First-principles data

formula, method, remark, Allen-Feldman thermal conductivity (600 K) [W/(m K)]
"glassy Zr–Hf–O–N (23.5 at.% Zr, 15 at.% Hf, 30.8 at.% O and 30.8 at.% N)", r2SCAN+rVV10, a learned potential made the glass; this method failed its lab check; its conductivities tend to be low, 1.03